{"formula": "HgCdSTe", "sg": "P3m1", "case": "+0.75% uniaxial strain along [11-20]", "xc": "PBEsol", "volume [Å³/atom]": 29.6}
{"formula": "monoclinic TiNbVSi6", "sg": "#3", "xc": "PET-OMat-S (machine-learned potential)", "shear modulus (Hill average) [GPa]": 116.9, "Young's modulus (Hill average) [GPa]": 282.1, "Poisson's ratio (Hill average)": 0.206, "longitudinal speed of sound in a polycrystal [km/s]": 8.143, "transverse speed of sound in a polycrystal [km/s]": 4.953, "elastic Debye temperature [K]": 676.8}